At the GGA-PBEsol level, tetragonal Pd$_2$ZrSi$_3$ in I4/mmm (on the lattice of ZrNi2Si3) shows a N(E) within ~0.4 eV of E$_F$ of 0.307 states/eV per atom.